Task: estimate the r2SCAN result for Nb5Mn4Rh (P4/mmm).
Answer: power reflection coefficient at 589 nm 60.63 %, refractive index at 193 nm 0.881 and k at 193 nm 2.945

Q: What does PBEsol give for In3GaAs3Sb (No. 8)?
A: The power reflection coefficient at 589 nm is 39.42 %, the refractive index at 589 nm is 3.697, the k at 589 nm is 1.533, the refractive index at 193 nm is 0.897 and the k at 193 nm is 2.243.

Task: estimate the PBEsol result for T′-La2CuO4 (+5.4% shear strain between [001] and [110]).
Answer: power reflection coefficient at 589 nm 9.834 %, refractive index at 589 nm 1.872, k at 589 nm 0.237, refractive index at 193 nm 2.337 and k at 193 nm 1.169

Q: What does r2SCAN give for WMn2Ge (P4/mmm) (+1.5% biaxial strain in the (001) plane)?
A: The power reflection coefficient at 589 nm is 63.61 %, the refractive index at 589 nm is 4.525, the k at 589 nm is 4.384, the refractive index at 193 nm is 1.583 and the k at 193 nm is 2.949.

Q: What does r2SCAN-L give for Sr2Pt4Si3 (No. 119) (-3% biaxial strain in the (100) plane, other dimensions held)?
A: The power reflection coefficient at 589 nm is 47.49 %, the refractive index at 589 nm is 2.566, the k at 589 nm is 2.613, the refractive index at 193 nm is 1.460 and the k at 193 nm is 1.571.

Q: What does r2SCAN give for Hf2V3Fe (No. 166)?
A: The power reflection coefficient at 589 nm is 66.14 % and the refractive index at 193 nm is 1.344.

Task: estimate the LDA result for HfSn2 (No. 63) (+4.5% shear strain between [001] and [010]).
Answer: power reflection coefficient at 589 nm 57.73 %, refractive index at 589 nm 4.061, k at 589 nm 3.580, refractive index at 193 nm 0.752 and k at 193 nm 2.744

Task: estimate the PBEsol result for NiSi2P3 (Cm).
Answer: power reflection coefficient at 589 nm 39.39 %, refractive index at 589 nm 3.554, k at 589 nm 1.647, refractive index at 193 nm 1.469 and k at 193 nm 2.626

Q: What does HSE06+BSE give for zincblende MgTe (-4.5% uniaxial strain along [111], other dimensions held)?
A: The power reflection coefficient at 589 nm is 20.60 % and the refractive index at 589 nm is 2.662.

Q: What does r2SCAN give for Al6N2P3As (No. 156) (at 8 GPa)?
A: The power reflection coefficient at 589 nm is 24.26 %, the refractive index at 589 nm is 2.941, the k at 589 nm is 0.037, the refractive index at 193 nm is 2.205 and the k at 193 nm is 2.674.

Q: What does r2SCAN give for V2Sn (No. 63) (on the lattice of V2Al)?
A: The power reflection coefficient at 589 nm is 53.18 %, the refractive index at 589 nm is 3.929, the refractive index at 193 nm is 1.899 and the k at 193 nm is 2.274.

Task: estimate the mTASK result for Mn4GaC2As (No. 187).
Answer: power reflection coefficient at 589 nm 58.09 %, refractive index at 589 nm 2.446, k at 589 nm 3.386, refractive index at 193 nm 1.833 and k at 193 nm 2.443

Q: What does r2SCAN give for Mg4Pt2GaSn (No. 187)?
A: The power reflection coefficient at 589 nm is 49.56 %, the refractive index at 589 nm is 2.833, the k at 589 nm is 2.788, the refractive index at 193 nm is 1.302 and the k at 193 nm is 1.755.

When Ag2O (Pn-3m) is measured, the refractive index is 2.7.
Task: estimate the r2SCAN result for Ag2O (No. 62).
Answer: power reflection coefficient at 589 nm 31.84 %, refractive index at 589 nm 2.806, k at 589 nm 1.408, refractive index at 193 nm 1.472 and k at 193 nm 1.267

Task: estimate the PBEsol result for CaRhC (No. 131) (remark: doubtful).
Answer: power reflection coefficient at 589 nm 63.29 %, refractive index at 589 nm 1.606 and k at 589 nm 3.272

Q: What does r2SCAN-L give for Zr4B3C (No. 221)?
A: The power reflection coefficient at 589 nm is 47.24 %, the refractive index at 589 nm is 2.134, the k at 589 nm is 2.521, the refractive index at 193 nm is 1.643 and the k at 193 nm is 1.747.

Task: estimate the PBEsol result for SnTiSe4 (No. 112).
Answer: power reflection coefficient at 589 nm 37.13 %, refractive index at 589 nm 3.608, k at 589 nm 1.311, refractive index at 193 nm 1.553 and k at 193 nm 1.407

Task: estimate the r2SCAN result for PbSn2ZnTe4 (No. 25) (at 1 GPa).
Answer: power reflection coefficient at 589 nm 54.07 %, refractive index at 589 nm 4.594, k at 589 nm 2.952, refractive index at 193 nm 1.325 and k at 193 nm 1.840

Task: estimate the r2SCAN result for Ti2Co3Ni2Al3 (No. 99) (at 6 GPa) (remark: doubtful: the cells may be in different spin or electronic states, so their differences needn't come from the stated change).
Answer: power reflection coefficient at 589 nm 43.93 %, refractive index at 589 nm 3.190, k at 589 nm 2.281, refractive index at 193 nm 1.683 and k at 193 nm 2.185

Task: estimate the mBEEF result for hexagonal Ti5Si3.
Answer: power reflection coefficient at 589 nm 57.12 %, refractive index at 589 nm 3.164, k at 589 nm 3.490, refractive index at 193 nm 2.192 and k at 193 nm 2.218

Q: What does r2SCAN give for Pt2Si3 (No. 194)?
A: The power reflection coefficient at 589 nm is 43.52 %, the refractive index at 589 nm is 2.693, the k at 589 nm is 2.331 and the k at 193 nm is 1.876.

Q: What does HSE06+BSE give for Mg2InSbO6 (No. 146) (-1% uniaxial strain along [0001])?
A: The power reflection coefficient at 589 nm is 11.07 % and the refractive index at 589 nm is 1.997.

Q: What does r2SCAN give for YAsTe (No. 62) (remark: doubtful)?
A: The power reflection coefficient at 589 nm is 42.02 % and the k at 589 nm is 1.842.

Task: estimate the r2SCAN result for HfTiGe2O8 (No. 82) (+1.6% biaxial strain in the (001) plane).
Answer: power reflection coefficient at 589 nm 16.95 %, refractive index at 589 nm 2.399, k at 589 nm 0.000 and refractive index at 193 nm 2.140